* isolated AlN(0001) slab of 6 cation planes built from the P6_3mc wurtzite phase, 2×2 cell, with 1 × (Cl⁻ added on the positive face and H⁺ added on the negative face) per 33 Å² cell, faces named by its polarization as cut: r2SCAN+rVV10 (remark: not checked against measurements; the film left that phase as it relaxed, and what it became depends on the search) Δd_1,2/d_bulk (cation layers counted from the positive-polarization face) -4.3 %, Δd_2,3/d_bulk (cation layers counted from the positive-polarization face) 10.0 %, Δd_3,4/d_bulk (cation layers counted from the positive-polarization face) -2.1 %, Δd_4,5/d_bulk (cation layers counted from the positive-polarization face) 9.9 %, Δd_5,6/d_bulk (cation layers counted from the positive-polarization face) -4.4 %
* self-supporting (011)-cut sheet of orthorhombic HfO2 (polar space group Pmn2_1, No. 31) made up of 5 layers of cations, indexed on a 3.4 × 5.1 × 3.8 Å cell, at -1.5% biaxial strain, bare, faces named by its polarization as cut: r2SCAN+rVV10 (remark: this method missed its lab check; the film left that phase as it relaxed, and what it became depends on the search) Δd_1,2/d_bulk (cation layers counted from the positive-polarization face) 3.3 %, Δd_2,3/d_bulk (cation layers counted from the positive-polarization face) 3.5 %, Δd_3,4/d_bulk (cation layers counted from the positive-polarization face) 3.5 %, Δd_4,5/d_bulk (cation layers counted from the positive-polarization face) 3.3 %
* substrate-free cubic CeO2 film (Fm-3m fluorite phase, (110) orientation, 8 cation layers), with 1 × (3 O replaced by 2 N) on each face per 42 Å² cell: r2SCAN+rVV10 (remark: not checked against measurements) (d_1,2 − d_bulk)/d_bulk for cation planes numbered from the surface (mean over both sides of the slab) -7.1 %, (d_2,3 − d_bulk)/d_bulk for cation planes numbered from the surface (mean over both sides of the slab) -0.6 %, (d_3,4 − d_bulk)/d_bulk for cation planes numbered from the surface (mean over both sides of the slab) 0.5 %, (d_4,5 − d_bulk)/d_bulk for cation planes numbered from the surface (mean over both sides of the slab) -0.4 %
* substrate-free Hf0.5Zr0.5O2 film 2 cation layers thick, cut parallel to the (001) plane of the antipolar Pbca crystal, indexed on a 10.0 × 5.2 × 5.1 Å cell, Hf and Zr in alternate planes, bare: r2SCAN+rVV10 (remark: this method missed its lab check; the film left that phase as it relaxed, and what it became depends on the search) (d_1,2 − d_bulk)/d_bulk for cation planes numbered from the surface (mean over both sides of the slab) 9.1 %
* substrate-free ZrO2 film 6 cation layers thick, cut parallel to the (001) plane of the antipolar Pbca crystal, indexed on a 10.1 × 5.3 × 5.1 Å cell, with 2 × (O replaced by NH) on each face per 53 Å² cell: r2SCAN+rVV10 (remark: not checked against measurements) (d_1,2 − d_bulk)/d_bulk for cation planes numbered from the surface (mean over both sides of the slab) -2.2 %, (d_2,3 − d_bulk)/d_bulk for cation planes numbered from the surface (mean over both sides of the slab) 0.3 %, (d_3,4 − d_bulk)/d_bulk for cation planes numbered from the surface (mean over both sides of the slab) 0.2 %
* a free-standing (100) film of 6 cation layers cut from α-PbO2-type (Pbcn) GeO2, indexed on a 4.3 × 5.3 × 4.8 Å cell, with 1 HF taken up on each face per 25 Å² cell: r2SCAN+rVV10 (remark: not checked against measurements) (d_1,2 − d_bulk)/d_bulk for cation planes numbered from the surface (mean over both sides of the slab) -0.5 %, (d_2,3 − d_bulk)/d_bulk for cation planes numbered from the surface (mean over both sides of the slab) -0.2 %, (d_3,4 − d_bulk)/d_bulk for cation planes numbered from the surface (mean over both sides of the slab) 0.1 %